First-principles data

When Fe₃Ni₅ (space group P2/m) is calculated with HISS (remark: doubtful: it relaxed to a cell whose proportions differ from the given one's by over 8%), the volume is 12.0 Å³/atom.